Task: estimate the r2SCAN+rVV10 result for BaCu6P2 (P4/mmm, No. 123) (element: Cu).
Answer: Cu EFG Vzz -3.14 10²¹ V/m², copper quadrupole asymmetry parameter 0.99, ⁶³Cu quadrupole coupling constant 16.70 MHz and ν_NQR(⁶³Cu) 9.62 MHz